First-principles data

crystal	case	method	remark	passivation reaction energy (negative if exothermic) exchanging atoms with F2 molecules and O2 molecules (Fermi level at mid-gap of monolayer MoS2) [eV]
O dangling bond (backed by two Hf) with F in place of the O near the interface of amorphous HfO2 on monolayer MoS2	1.4 Å into the amorphous HfO2 from interface 2	r²SCAN+rVV10	one site in one model; not checked against measurements	-2.69